DFT results

wurtzite Ga0.75Sc0.25N doped with 25% Al on the cation sites, σ = 0, Ga24Sc12Al12N48 SQS (one configuration), lowest path found for P reversal of 48 f.u., no constraint on the path / HSE06 on r2SCAN+rVV10 geometries / calculated band-gap energy (at the transition state): 3.77 eV
gaseous tris(diethylamido)aluminium (Al(NEt2)3), Al atom (bonded to 3 N), gas phase, single molecule / HSE06 ΔSCF on r2SCAN+rVV10 geometries (remark: its lab check passed, but lacked some of these elements) / Al 2p3/2 BE shift from Al with 3 bonded Cl neighbors in AlCl3 vapor: -4.13 eV
first transition state in the aqueous cleavage of the Si-O bond of Si(OH)3-OZr(OH)3 (a cluster model of a silicate of Zr) by HF with H3O⁺, 3 further explicit waters, etchant at 1 mol/L, its parts already together, associative path; at this point: Si-F forms / B3LYP-D4/C-PCM / d(Si–O) for the bond to the leaving group: 1.634 Å / absolute value of the imaginary frequency: 176 cm^-1 / length of the forming Si–F bond: 2.159 Å / bond angle between the attacking and departing groups: 84 degrees
interstitial H in amorphous In-Ga-Zn oxide (In:Ga:Zn = 1:3:2), 168-atom sample no. 4, Fermi level at the conduction band minimum, against ½H2 / DD-PBE0 (remark: a learned potential made the glass; not checked against measurements) / formation energy E^f[X^q] of the lowest-energy site, q = +1: -0.28 eV / most-stable-site formation energy (charge -1, only hydridic H counted at -1): -0.02 eV / formation energy of the charge -1 defect at its most stable site as an OH group with two electrons trapped alongside: -0.73 eV
H2SO4-aided aqueous reaction of water with the SiO2 model cluster SiF3-OSiH3 that breaks the Si–O bond, 3 additional explicit water molecules, 1 M preassociated etchant, associative pathway / ωB97M-V/C-PCM//B3LYP-D4 (remark: this method missed its lab check; in ωB97M-V/SMD it lies below a neighboring minimum, so is no barrier from that side) / free energy of the hydrogen-transfer transition state TS2 with respect to the isolated reactants at 25 °C: 45.7 kJ/mol
InGaZnO4 in the amorphous phase, O atom (neighbours Ga at 1.88 Å (which has 3 O), Zn at 2.00 Å (4 O), Zn at 2.07 Å (4 O), In at 2.29 Å (6 O); 2.72 Å from the defect) at an O vacancy (charge +1; the missing O was bonded to 1 In, 1 Ga and 2 Zn; nearest metals Ga at 1.9 Å, Zn at 2.3 Å, In at 2.4 Å, Zn at 2.4 Å and In at 3.6 Å) / HSE06 on r2SCAN geometries (remark: not checked against measurements; a learned potential made the glass; it may ionize in a larger cell; this form is never the stable one in HSE06) / isotropic component of the ¹⁷O hyperfine tensor: -98.0 MHz / ¹⁷O hyperfine tensor eigenvalue closest to zero: -86.0 MHz / intermediate-magnitude ¹⁷O A-tensor principal component: -87.0 MHz / ¹⁷O HFC tensor principal value of greatest magnitude: -122 MHz
Cu2O(100) with bridging OH at an areal density of 5.6/nm², standing in for copper's native oxide, reaction O-H* + HfCp2Me2 → O-Hf(C5H5)2Me* + CH4 (HfCp2Me2 = bis(cyclopentadienyl)dimethylhafnium), slab cell with a surface area of 1.43 nm² / r2SCAN+rVV10 / net Bader charge of the reacting O atom at the TS: -1.23 e / net Bader charge of the reacting H atom at the TS: 0.50 e / net Bader charge of the reacting Hf atom at the TS: 2.22 e / net Bader charge of the reacting C atom at the TS: -0.46 e
Sn-doped SiGe (F-43m, 3.7×10²⁰ cm⁻³, 1.56% of Si sites substituted), ordered alloy, periodic dopants in charge state q = 0, undoped lattice parameters from r2SCAN, w/o SOC / r2SCAN meta-GGA (remark: not checked against measurements) / L-valley energy relative to the conduction band minimum in the undoped host: 0.421 eV / Δ(E_L − E_c) of the L conduction valley on doping: -0.003 eV
gaseous Ir(SiH3)2Cp(CO) / ωB97X-D3(BJ) / dipole moment: 4.69 D
cubic RuSi (Pm-3m), freestanding 0.62 nm (110) film, thickness of 3 atomic planes / r2SCAN meta-GGA / g(E_F), electronic density of states per atom at the Fermi level: 0.443 states/(eV atom)
the reaction SiH2N(C(CH3)(NCH3))(CH3)* → Me-amd* + SiH2* on Si-terminated CoSi2(111), Me-amd: N,N'-dimethylacetamidinate / rev-vdW-DF2 (remark: this method missed its lab check) / forward activation barrier from the adsorbed reactant: 0.74 eV
HfF4(100) with a single HfF4 unit added, reaction Hf* + 4 F* → HfF4(g) at the added Hf atom (originally bonded to 6 F), A = 1.52 nm² per surface cell / ωB97M-V//r2SCAN+rVV10 (remark: not checked against measurements) / desorption energy (E_des) of the etch product: 2.16 eV
monoclinic P21/c Hf0.25Zr0.75O2 with 6.25% cation-site Sc doping and 1.56% of O sites vacant for charge compensation, zero external stress, random alloy modelled by one Zr23Hf7Sc2O63 SQS / r2SCAN+rVV10 (remark: not checked against measurements) / short lattice constant of the pseudocubic cell: 5.127 Å / b_pc (a_pc ≤ b_pc ≤ c_pc): 5.209 Å / long-axis lattice parameter of the pseudocubic cell: 5.285 Å
amorphous SiO2 surface with 4.1 OH groups per nm², band of the Si-O stretch of OH bonded to Si (mixed with the motion of the slab's own bonds; 3 modes per cell) at the reacting site before the step O-H* + Si(nPr)(OMe)3 → O-Si(nPr)(OMe)2* + MeOH, A_cell = 1.5 nm² / DFT (PBEsol) (remark: one small patch, and a learned potential made the glass) / average length of the bonds undergoing the stretching vibration: 1.638 Å
dication [Hf(HPO4)(H2O)6]²⁺ in water, dodecahedral, singlet, ligand bound by 2 phosphoryl O, protonated at phosphoryl O; ligand, in any protonation state: phosphate / ωB97M-V/SMD//B3LYP-D4 with no outer waters / lowest Wiberg bond order from Hf to the ligand's phosphoryl O: 0.56 / highest Wiberg bond order from Hf to the ligand's phosphoryl O: 0.61 / smallest Hf–O(water) Wiberg bond index (WBI): 0.36 / max. WBI(Hf–OH2): 0.41
pristine amorphous Al2O3 surface, ligand transfer O* + Hacac → O-H* + acac*, which hands acac to a top Al atom (originally bonded to 3 O), A = 1.11 nm² per surface cell / r2SCAN+rVV10 (remark: one patch of a glass that a learned potential made) / change in zero-point energy on adsorption, before reaction: 0.07 eV / ΔE_ZPE for the reaction, from isolated reactants to product: 0.08 eV